Calculated properties

According to PBEsol ΔSCF on r2SCAN+rVV10 geometries, a Cl atom (bonded to Si; one of 6 alike) of gaseous hexachlorodisilane (Si2Cl6) (gas phase, single molecule) has a Cl 2p3/2 binding energy (referenced to the vacuum level, calibrated to one measured line) of 206.42 eV and a ΔBE(Cl 2p3/2) vs. Cl bonded to H in HCl(g) of -0.97 eV. According to HSE06 (relaxed in HSE06), N on O's site in amorphous InGaZnO4 of low density (5.24 g/cm³) (at an O site originally bonded to Zn at 1.86 Å, Zn at 1.89 Å, In at 2.05 Å) (remark: a learned potential made the glass; not checked against measurements, and a related check on crystals missed; one site in one model) has a correlation energy U including structural relaxation of 0.78 eV.